{"formula": "Ni2InGa", "sg": "No. 123", "xc": "DFT (r2SCAN)", "wavelength of the dip in R(λ) [nm]": 710, "reflectance at the dip minimum [%]": 45}
{"formula": "La6PtZn5", "sg": "Cmmm", "xc": "DFT (r2SCAN)", "wavelength of the dip in R(λ) [nm]": 660, "reflectance at the dip minimum [%]": 58}
{"formula": "FeRuS2", "sg": "No. 115", "xc": "r2SCAN+rVV10", "wavelength of the dip in R(λ) [nm]": 440, "reflectance at the dip minimum [%]": 41}
{"formula": "TiTa5Ru6", "sg": "No. 71", "xc": "DFT (r2SCAN)", "wavelength of the dip in R(λ) [nm]": 550, "reflectance at the dip minimum [%]": 54}
{"formula": "SrAgZn2", "sg": "R3m", "xc": "DFT (r2SCAN)", "wavelength of the dip in R(λ) [nm]": 390, "reflectance at the dip minimum [%]": 25}
{"formula": "Tb2Pd2Pb", "sg": "P4/mbm", "xc": "DFT (r2SCAN)", "wavelength of the dip in R(λ) [nm]": 550, "reflectance at the dip minimum [%]": 48}
{"formula": "LaSnSe", "sg": "No. 139", "xc": "r2SCAN+rVV10", "wavelength of the dip in R(λ) [nm]": 600, "reflectance at the dip minimum [%]": 30}
{"formula": "YScGa4", "sg": "No. 71", "xc": "DFT (r2SCAN)", "wavelength of the dip in R(λ) [nm]": 500, "reflectance at the dip minimum [%]": 44}